Calculated properties

Task: estimate the hybrid DFT (HSE06) result for HgZnO2 (space group R-3m) (-2.4% biaxial strain in the (10-10) plane) (remark: doubtful: a label or description may not fit the structure that was computed).
Answer: strain normal to the (10-10) plane 1.390 %

Task: estimate the DFT (r2SCAN) result for LuNi4Ga2Al (space group R-3m) (-0.5% biaxial strain in the (10-10) plane).
Answer: strain normal to the (10-10) plane 0.446 %

Q: What does DFT (r2SCAN) give for rhombohedral ordered ScTe0.5S0.5 (space group R3m, rhombohedral) (+2% equibiaxial strain in (10-10))?
A: The strain normal to the (10-10) plane is -1.291 %.